First-principles data

[PBEsol+D3(BJ)] LaUAs2 (110) [P4/mmm], 5.9 Å slab: work function = 3.40 eV